DFT results

r²SCAN+rVV10 run on amorphous InGaZnO4 with 6.9 OH groups/nm², surface O atom (bonded to Zn and Ga, and to Sn of the adsorbate; 0.5 Å below the adsorbate-free surface's top heavy atom) beside the adsorbed product of the step O-Sn(iPr)(NMe2)2* + H2O → O-Sn(iPr)(NMe2)(OH)* + HNMe2 (earlier: Sn(iPr)(NMe2)3 binds at O-H and loses NMe2 as HNMe2), coverage 0.86 per nm² (remark: one small patch, and a learned potential made the glass; the surface is metastable, as it has a lower form; the product may have lower forms) finished: O–Zn bond length = 1.90 Å, O–Ga bond length = 1.94 Å, interatomic distance of the O-Sn bond (substrate to adsorbate) = 2.08 Å